Calculated properties

* Ca2GeSiN4 in I-4: MN12-SX computed E_gap 5.09 eV
* SrAg2GaGe in Imm2, on the lattice of SrZn2GaGe: HISS computed E_gap 0.00 eV
* Mg2Al2S3Te2 in P-3m1, -2.4% biaxial strain in the (0001) plane: LDA (VWN) computed E_gap 1.87 eV
* CsKSeS in P3m1: PBE0 computed E_gap 2.89 eV
* CuBC4N4 in P-43m: optB88-vdW computed E_gap 3.32 eV
* In2BP2Sb in P3m1: DFT-HSE06 computed E_gap 0.00 eV
* ZrCdAg2 in I-4m2: HSE12s computed E_gap 0.00 eV
* ilmenite-type ZnSiO3 in R-3: SCAN+rVV10 computed E_gap 4.69 eV